Calculated properties

Cl₄FK₂Ti (space group #123)
functional: LDA
remark: doubtful: it includes the strain energy of another functional's geometry
enthalpy of formation: -2.29 eV per atom